{"formula": "hexagonal La2O3", "sg": "P-3m1", "case": "Mn on La's site, charge 0, spin 2, about C1 symmetry, nucleus: La with 7 O at 2.35 to 2.73 Å, 3.38 Å from the atom with the most spin, mean of 2 alike", "xc": "PBEsol on HSE06 geometries", "remark": "hardly checked against measurements for such a metal; the isotropic part lacks core polarization", "A_iso(¹³⁹La) [MHz]": 5.69, "anisotropic HF constant b of ¹³⁹La (defined by A∥ = a + 2b) [MHz]": 0.69}